Formula	Space group	experiment	Functional	Result
InNi4Zr	F-43m, cubic	-	r²SCAN	density 9.06 g/cm³; energy above competing phases -13 meV/atom; cohesive energy 4.83 eV/atom; states at Fermi level 0.79 per eV per atom
sulvanite-type VCu3Te4	-	-	r2SCAN+rVV10	density 6.23 g/cm³; energy above competing phases -28 meV/atom; cohesive energy 3.68 eV/atom
PdRe3	Pm-3m, cubic	-	r²SCAN	density 18.98 g/cm³; cohesive energy 6.58 eV/atom; states at Fermi level 0.626 per eV per atom
Al2Ti	Cmmm, orthorhombic	Al2Ti (I41/amd): density = 3.512 g/cm³ (X-ray density)	r2SCAN+rVV10	density 3.60 g/cm³; energy above competing phases -16 meV/atom; cohesive energy 4.60 eV/atom; states at Fermi level 0.36 per eV per atom
ordered Mg0.8Zn0.2O	C2/m, monoclinic	-	r²SCAN	density 4.32 g/cm³; energy above competing phases 18 meV/atom; cohesive energy 4.94 eV/atom
SnInNaO4	Pnma, orthorhombic	-	r²SCAN	density 6.19 g/cm³; cohesive energy 4.46 eV/atom
HfGe	Immm, orthorhombic	-	r²SCAN	density 9.94 g/cm³; energy above competing phases 208 meV/atom; cohesive energy 5.61 eV/atom; states at Fermi level 0.21 per eV per atom
SrLi2I4	C2/m, monoclinic	-	r2SCAN+rVV10	density 3.80 g/cm³; energy above competing phases 26 meV/atom; cohesive energy 3.16 eV/atom